Calculated properties

compound & symmetry & system & functional & result \\
\hline
Au2BaSbAs & P21/m & - & HSE & calculated band gap with spin-orbit coupling 0.00 eV \\
CuPtY2 & P21/m & - & r²SCAN & interband ε2 (3 eV) 8.5; interband ε2 (5 eV) 6.9 \\
Be2FrF5 & C2 & - & r²SCAN & electron effective mass 0.51 m_e \\
Ag3Ca2 & R-3m & - & r²SCAN & electrons per atom (filled shells, Ag 4d) 9.9; band centre from the Fermi level (filled shells, Ag 4d) -5.05 eV \\
Cs5HBr4 & I4/mmm & - & r2SCAN+SOC & valence spin splitting 0.00 meV; valence spin splitting coefficient α 0.00 eV Å; conduction spin splitting 0.00 meV; conduction spin splitting coefficient α 0.00 eV Å \\
CsLiCoSe2 & I-4m2 & - & r2SCAN+rVV10 & energy above hull 0.0 meV/atom; cohesive energy 3.61 eV/atom; density 4.79 g/cm³ \\
Ag3CuF8 & C222 & - & r2SCAN+U & magnetisation 0.12 T \\
SnZn2Ti & P4/mmm & 119Sn Mössbauer spectrum & r²SCAN & isomer shift against CaSnO3 or SnO2 (Sn) 1.71 mm/s; quadrupole splitting (Sn) -1.38 mm/s; field gradient Vzz (Sn) 16.6 ×10²¹ V/m²; field gradient's asymmetry (Sn) 0.00 \\